1. gas-phase reaction Al(CH3CH(CH3)O)Cl2 → Al(CH3)Cl2 + CH3CHO: CCSD(T)//PBE0-D3(BJ) (remark: the same calculation in ωB97M-V missed its lab check on main-group barriers; the saddle lies below the separated products) activation enthalpy at 298 K (one step) 150.5 kJ/mol
2. EtOH adsorbed on bare monoclinic WO3(001), 0.92 intact molecules per nm²: ωB97M-V//r2SCAN+rVV10 E_ad (negative values indicate attraction to the surface) -1.43 eV
3. rutile (TiO2), molybdenum atom occupying a titanium lattice site (Mo_Ti): r2SCAN (remark: the spin is unsure) μ_Mo in the PAW sphere at defect charge state q = -1 1.97 μ_B
4. hexagonal InN (space group P6_3mc), Mn_In at the (10-10) IDB* inversion domain boundary, net charge -1 e: HSE06 on r2SCAN geometries (remark: not checked against measurements; the charge may not stay on the guest) segregation energy at the site closest to the fault plane (negative = bound) -0.047 eV
5. cubic rocksalt (B1) AlN with 4.17% dysprosium substitution on the cation sublattice, fully relaxed, single Al46Dy2N48 SQS: HSE06 on r2SCAN+rVV10 geometries (remark: not checked against measurements; 4f levels left out) VBM position with the wurtzite VBM as zero, anion-aligned 0.90 eV, LUMO level relative to the wurtzite phase's LUMO, aligned at the anions 0.73 eV
6. gaseous RuCl3(OH), name: trichloro(hydroxo)ruthenium: ωB97M-V without VV10//ωB97X-D3(BJ) dipole moment 1.49 D
7. bare Mo(110) vs. amorphous Si3N4 (4.3 nm⁻² NH2, 4.3 nm⁻² NH), initial uptake of tetrakis(dimethylamido)molybdenum after the inhibitor aniline (100 Pa; a full layer wherever it stays), precursor supplied at 10 Pa: transition-state theory on rev-vdW-DF2//r2SCAN+rVV10 (no better than guessing on published processes) (remark: this method missed its lab check on sticking probabilities; first steps on ideal surfaces, not a film's selectivity; one patch of a glass that a learned potential made; the reference surface relaxed to a lower form; the slab has a lower form; this approach missed its lab check on selectivity) orders of magnitude by which uptake on Mo(110) is faster than on Si3N4 at 150 °C -15.2, orders of magnitude by which uptake on Mo(110) is faster than on Si3N4 at 250 °C -12.8, orders of magnitude by which uptake on Mo(110) is faster than on Si3N4 at 350 °C -11.2
8. trimethyl(pyrrolidino)silane adsorbed on TiN(111), with a full layer of NH in the places of the next N, 1.08 intact molecules per nm²: r2SCAN+rVV10 (remark: not checked against measurements; an idealized termination) E_ad (negative values indicate attraction to the surface) -0.77 eV
9. HfO2 with the monoclinic P21/c structure and 6.25% cationic substitution by Si, lattice-matched to the polar phase's (001) plane under +1% biaxial strain, own minimum-energy orientation, cation disorder from a single Hf30Si2O64 SQS: PBEsol (remark: not checked against measurements) theoretical energy band gap (counting any defect levels) 4.08 eV
10. Ru(0001), with a quarter layer of O in hcp hollows (2×2), etch step *Ru + *OH + HF(g) → *Ru-F + H2O(g) (HF turning OH into H2O; once the site has reacted with 1 HF), periodic surface cell, 1.01 nm² in area: r2SCAN+rVV10 (remark: not checked against measurements; no saddle was found; the barrier from the intact adsorbed state is unknown) activation barrier relative to the initial state 0.00 eV
11. a parallel bilayer of WS2 with its upper layer shifted 5/12 of the cell's long diagonal from AbA AbA stacking, at -4% biaxial strain, sites lettered from the bottom, anions in capitals, AbA BcB is at 1/3: r2SCAN+rVV10 (remark: not checked against measurements) stacking energy relative to AbA BcB 6.60 meV per unit cell, interlayer spacing d (between the facing atomic planes) 3.240 angstrom, potential step ΔV (upper minus lower vacuum) -25.9 mV
12. Si(001) with an overlayer of SiO2 (model 3), Si atom (bonded to 2 O at 1.65 Å and 2 Si at 2.31 to 2.37 Å; 0.6 Å into the amorphous SiO2 from the interface) in a stack: HSE06 (remark: one small model of the interface) q_Si (IAO, ground state) 1.05 e